| Crystal | Space group | System | Functional | Ionization potential (IP) [eV] |
|---|---|---|---|---|
| orthorhombic CsMnO₄ | Pnma, orthorhombic | (001) surface, 4.0-Å-thick slab | DFT (PBEsol) | 7.2 |
| ZnSiO₃ | Pnc2, orthorhombic | (010) surface, 7.2-Å-thick slab | DFT (PBEsol) | 6.8 |